At the AM05 level, Nb₂MoSi₃Ge₃ (space group C2) (remark: doubtful: it includes the strain energy of another functional's geometry) shows a formation energy from the elements of -0.49 eV per atom.
According to MACE-MPA-0 (machine-learned potential), Cu₇Pd₃ (space group C2/m) has a V/N of 13.1 Å³ per atom.
According to DFT-r2SCAN, Bi₂UO₆ (space group P3̄m1) (+1.5% biaxial strain in the (0001) plane) has an εs of 48.1.
According to DFT-r2SCAN, Sc3IrRhGe (space group I4/mmm) has a crystallographic density Dx of 7.970 g/cc, a mean nearest-neighbour (NN) spacing of 2.803 angstrom, a cell parameter a of 4.486 angstrom, a lattice constant c of 20.82 angstrom and an average distance from the Ge site to its 12 nearest neighbors of 3.008 angstrom.
According to DFT-r2SCAN, Ni₂Pd₂TiZr₂As₄ (space group Pm) (+3% biaxial strain in the (001) plane) has a cell parameter a of 6.654 angstrom, a b lattice parameter of 3.952 angstrom, a lattice constant c of 7.207 angstrom, a crystallographic density Dx of 7.539 g/cc, a mean nearest-neighbour (NN) spacing of 2.481 angstrom and a minimum first-shell distance around Ni of 2.376 angstrom.
At the DFT-HSE06 level, InGa2 (space group I4/mmm) (remark: doubtful: it relaxed to a cell whose proportions differ from the given one's by over 8%) shows a V/N of 21.2 Å³ per atom.
According to DD-RSH-CAM, C₆H₁₁Cl₃O₂ (space group P2₁/c) (at 2 GPa) has a computed energy gap of 9.57 eV.
According to DFT-r2SCAN, PdIr₄Nb₅ (space group P4/mmm) has a formation energy from the elements of -0.56 eV per atom.
At the PET-MAD-S 1.6+D3(BJ) (machine-learned potential) level, Rn (space group Fm3̄m) (started as R-3m) shows a bulk modulus B0 of 3 GPa.
According to DFT-PBEsol, Sn₂Si₄C₃Ge₃ (space group Pmm2) (-1% biaxial strain in the (010) plane) has a V/N of 16.9 Å³ per atom.
At the PBEsol+D3 level, C10H12N4O5S (space group P1) (remark: doubtful) shows a hole conductivity effective mass (directional harmonic mean) of 4.320 m_0.
At the AM05 level, Sn3P4 (space group P-43m) shows a median of the optical transition energies of 3.333 eV.
According to BEEF-vdW, MgSc₂CSn (space group P4/mmm) has a bulk modulus B0 of 90 GPa.
At the DFT-HSE06 level, Ni3Ag6InSb (space group Cm) shows a computed energy gap of 0.00 eV.
At the BEEF-vdW level, NbRuBa₂O₆ (space group P4/mmm) (P4/mmm order with 33% unlike pairs) (remark: doubtful: it includes the strain energy of another functional's geometry) shows a total energy with respect to the Fm3̄m-ordered phase of 34.69 meV atom⁻¹.
At the BLYP+D3(BJ) level, Mg2SnSe4 (space group I-42m) shows a computed direct band gap of 1.130 eV.
According to r2SCAN+D3(BJ), C₁₈H₁₂N₂S₂ (space group P1̄) (at 2 GPa) has a cell parameter a of 3.586 angstrom, a b lattice parameter of 7.352 angstrom, a lattice constant c of 12.29 angstrom, a crystallographic density Dx of 1.674 g/cc, a mean nearest-neighbour (NN) spacing of 1.180 angstrom and a minimum first-shell distance around S of 1.661 angstrom.
According to PET-MAD-S 1.6 (machine-learned potential), Ga₂V₆C (space group I4/mmm) (remark: without LO-TO splitting) has a highest optical phonon frequency at Γ of 730 1/cm.
According to PET-OMat-S (machine-learned potential), In₂AgMnTe₄ (space group I4̄2m) (+3% biaxial strain in the (001) plane, other dimensions held) has a strain energy of 12.78 meV atom⁻¹ and a direction-averaged in-plane stress σip (positive for tension) of 1.805 GPa.
At the DFT-r2SCAN level, ScAsS (space group P4/nmm) shows a formation energy from the elements of -1.53 eV per atom.
At the DFT-r2SCAN level, tantalum pentoxide (space group C2/m) (+1.2% uniaxial strain along [100]) shows a longest Ta bond length in the first coordination shell of 2.088 angstrom and a mean strain normal to the load axis of 0.025 %.
At the TASK level, W2Mo2SeTe7 (space group P3m1) (+1% uniaxial strain along [1-100]) shows a computed energy gap of 0.42 eV.
At the DFT-HSE06 level, Lu3FeO6 (space group Cmc21) shows a net spin moment of 0.50 μ_B/atom.
At the PBEsol+D3(BJ) level, ZnCdMg₂S₄ (space group P3m1) (P3m1 order with 40% unlike pairs) (remark: doubtful: it includes the strain energy of another functional's geometry) shows an energy difference ΔE with respect to the P3m1 arrangement having 20% dissimilar-atom pairs of 0.929 meV atom⁻¹.
At the vdW-DF2 level, C₁₆H₂Br₂F₁₀N₄ (space group P1̄) (at 6 GPa) shows a computed direct band gap of 1.616 eV.
According to DFT-r2SCAN, Al₃BP₄ (space group R3m) has a computed energy gap of 1.46 eV.
In the lab, SiO2 (c II, P3121) shows a formation enthalpy of -910.7 kJ/mol, or -3.1463 eV/atom (298.15 K, crystalline form stable below 848 K). At the DFT-HSE06 level, SiO2 (space group I41/amd) shows a formation energy from the elements of -2.74 eV per atom.
According to DFT-HSE06, Sn₅Mg₂S₅Se₂ (space group R3m) (-1.6% biaxial strain in the (10-10) plane) has an average DOS within approximately ±0.4 eV of the Fermi level of 0.035 states/eV per atom.
At the DFT (LDA) level, Mo₄Ti (space group I4/m) shows an average DOS within approximately ±0.2 eV of the Fermi level of 0.596 states/eV per atom.
At the DFT-HSE06 level, K₃NaAg₂SbBi (space group P1) shows a formation energy from the elements of -0.41 eV per atom.
According to r2SCAN+rVV10, OsSe₂Br₁₂ (space group C2/m) has a largest on-site spin moment of 1.337 μB.
According to DFT-r2SCAN, TiVCr2N4 (space group Pmmm) (at 2 GPa) has a net spin moment of 0.88 μ_B/atom.